First-principles data

Within HSE, P_C + H near the SiO2/4H-SiC interface on the (11-20) face (Δz = 2.1 Å into 4H-SiC from interface 1) (remark: one site in one model; one charge is only metastable; this method missed its lab check) is found to have a transition level above valence band of 4H-SiC (0/-1) of 4.06 eV and a transition level above valence band of 4H-SiC (0/-2) of 3.45 eV.